Simulation summary

- rhombohedral Cs<sub>4</sub>CuRbSb<sub>2</sub> (#166): r²SCAN+SOC hole-band spin splitting 0.00 meV, valence-band spin-splitting coefficient α 0.00 eV Å, conduction-band spin splitting Δ<sub>c</sub> 0.00 meV, spin-splitting coefficient α<sub>CB</sub> 0.00 eV Å
- TaCrPt2 (P4/mmm): r²SCAN n(Ta 5d) per atom summed over filled states 3.9, occupied Ta 5d band center relative to the Fermi level -3.24 eV, n(Cr 3d) per atom summed over filled states 5.1, occupied Cr 3d band center relative to the Fermi level -1.90 eV, n(Pt 5d) per atom summed over filled states 8.8, occupied Pt 5d band center relative to the Fermi level -4.36 eV